First-principles data

monoclinic CuSn2As3 in No. 9 by MACE-MPA-0 (machine-learned potential) (remark: without LO-TO splitting) → highest zone-center phonon 223 cm-1
orthorhombic Cu2SiS2Se in No. 44 by GGA-PBEsol (remark: without LO-TO splitting) → highest zone-center phonon 532 cm-1
WTiSiGe3 in C2 by GGA-PBEsol (remark: without LO-TO splitting) → highest zone-center phonon 353 cm-1
Co2Sb3 in R-3c by PET-OMat-S (machine-learned potential) (remark: without LO-TO splitting) → highest zone-center phonon 241 cm-1
monoclinic CsLiPbSe2 in No. 12 by GGA-PBEsol (remark: without LO-TO splitting) → highest zone-center phonon 334 cm-1
trigonal KLiMnCl6 in No. 149 by PET-OMat-S (machine-learned potential) (remark: without LO-TO splitting) → highest zone-center phonon 348 cm-1
monoclinic ordered RuGe0.5Si0.5 in No. 4 by GGA-PBEsol (remark: without LO-TO splitting) → highest zone-center phonon 428 cm-1
Hf4MoPd in P4/mmm by GGA-PBEsol (remark: without LO-TO splitting) → highest zone-center phonon 169 cm-1
tetragonal Sc5Pt4Ga in No. 123 by GGA-PBEsol (remark: without LO-TO splitting) → highest zone-center phonon 277 cm-1
half-Heusler NaCdAs by PET-OMAD-S (machine-learned potential) (remark: without LO-TO splitting) → highest zone-center phonon 203 cm-1
monoclinic PbCd2SeTe2 in No. 8 by PET-OMat-S+D3(BJ) (machine-learned potential) (remark: without LO-TO splitting) → highest zone-center phonon 181 cm-1
orthorhombic Mn5Ga6 in No. 71 by GGA-PBEsol (remark: without LO-TO splitting) → highest zone-center phonon 276 cm-1
orthorhombic La2NiGaSi2 in No. 44 by PET-OMat-S (machine-learned potential) (remark: without LO-TO splitting) → highest zone-center phonon 322 cm-1
orthorhombic LaNi2Zn5 in No. 71 by PET-OMat-S (machine-learned potential) (remark: without LO-TO splitting) → highest zone-center phonon 245 cm-1
Cu3BiS4 in Pmn21 by GGA-PBEsol (remark: without LO-TO splitting) → highest zone-center phonon 321 cm-1
rhombohedral Fe3Ni5 in No. 160 by GGA-PBEsol (remark: without LO-TO splitting) → highest zone-center phonon 324 cm-1
tetragonal HfNbAu in No. 129 by GGA-PBEsol (remark: without LO-TO splitting) → highest zone-center phonon 228 cm-1
rhombohedral IrPd2Sn4 in No. 166 by GGA-PBEsol (remark: without LO-TO splitting) → highest zone-center phonon 183 cm-1
tetragonal Ir8Co in No. 139 by GGA-PBEsol (remark: without LO-TO splitting) → highest zone-center phonon 207 cm-1
tetragonal Y4ScAg5 in No. 123 by PET-OMAD-S (machine-learned potential) (remark: without LO-TO splitting) → highest zone-center phonon 187 cm-1
rhombohedral LaHfAs2 in No. 166 by PET-OMat-S (machine-learned potential) (remark: without LO-TO splitting) → highest zone-center phonon 204 cm-1
tetragonal MgAu7Al2 in No. 139 by PET-MAD-S 1.6 (machine-learned potential) (remark: without LO-TO splitting) → highest zone-center phonon 294 cm-1
hexagonal LaC8 in No. 191 by PET-OMAD-S (machine-learned potential) (remark: without LO-TO splitting) → highest zone-center phonon 1438 cm-1
monoclinic MgNi6In5 in No. 12 by GGA-PBEsol (remark: without LO-TO splitting) → highest zone-center phonon 270 cm-1